diamond-cubic Ge [Fd-3m, no. 227], fluorine at an interstitial site (F_{i}), at the measured lattice, charge -1, atom: Ge with 4 Ge at 2.45 to 2.47 Å, 4.8 Å from the defect / PBEsol ΔSCF on r²SCAN geometries (remark: such values missed their lab check; one k-point can split like atoms by about 0.3 eV) / Ge 2p core-level shift relative to the perfect crystal -0.30 eV